compound  space group  system  experiment  functional  remark  computed bandgap energy [eV]
cubic InN  F-43m  (110) face, 14.3 Å thick  bulk InN (zincblende, F-43m): band gap 0.61 eV (direct)  r2SCAN+rVV10  -  0.40
NaCl-type LiH  -  -  -  PW91  -  3.06
orthorhombic OsS2  Pnnm  (100) face, 18.0 Å thick  bulk OsS2 (Pa-3): optical gap 2.0 eV (298 K)  LDA  -  0.00
rhombohedral PbZnSe2  R3m  two-dimensional structure, 4 layers thick  -  HSE03  -  0.95
tetragonal BaSrZr2O6  P4/mmm  -  -  HSE06@PBE  -  5.12
Ni9Al2Ge  P-3m1  -  -  PBEsol  -  0.00
Sb4S3Te3  Cm  -  -  HSE06@PBE  doubtful: the gap is so narrow that the bands may be crossed or inverted  0.10
chalcopyrite BeSnAs2  -  (110) face, 4.0 Å thick  -  r2SCAN  -  1.04